DFT results

Compound & Space group & System & observed & Functional & Remark & K$_{0}$ [GPa] \\
\hline
Ag2CaO2 & C2/c & - & - & revPBE & - & 39 \\
PdTi3Ge2Si2 & Pm & - & - & SevenNet-0 (machine-learned potential) & doubtful: it relaxed to a cell whose proportions differ from the given one's by over 8% & 126 \\
RuPdNi$_{2}$Ge$_{4}$ & Pm & - & - & MACE-MPA-0 (machine-learned potential) & - & 127 \\
ZnAsS & Pnma & - & - & PET-OMat-S (machine-learned potential) & - & 42 \\
In$_{2}$GaBSb$_{4}$ & R3m & - & - & PET-OMat-S (machine-learned potential) & - & 45 \\
Zr$_{2}$N$_{2}$O & I4/mmm & - & - & PBE & - & 148 \\
MgCd$_{3}$S$_{4}$ & P3m1 & - & - & MACE-MPA-0 (machine-learned potential) & - & 51 \\
PtNi$_{2}$GeSi$_{2}$ & Pm & - & - & PET-OMat-S (machine-learned potential) & - & 155 \\
Pb$_{3}$SiGe$_{4}$ & P$\bar{4}$3m & fixed Sn$_{3}$SiGe$_{4}$ cell & - & PET-MAD-S 1.6 (machine-learned potential) & - & 71 \\
TiSi3C4 & P-4m2 & - & - & GFN1-xTB (tight binding) & - & 185 \\
Na$_{2}$MgF$_{4}$ & I4/mmm & - & - & PBE+D3(BJ) & - & 58 \\
Ca$_{2}$H$_{2}$ClBr & P4mm & - & - & PET-MAD-S 1.6+D3(BJ) (machine-learned potential) & - & 35 \\
Li$_{2}$Ca & Fd$\bar{3}$m & - & - & r2SCAN & - & 16 \\
Sm$_{2}$YCdZn$_{4}$ & R$\bar{3}$m & - & - & PET-OMat-S (machine-learned potential) & - & 58 \\
tantalum mononitride & Fm$\bar{3}$m & fixed ZrN cell & unstrained TaN (phase not stated): bulk modulus = 288 GPa & PBEsol & - & 203 \\
HfTaCSi & R3m & - & - & SevenNet-l3i5 (machine-learned potential) & - & 172 \\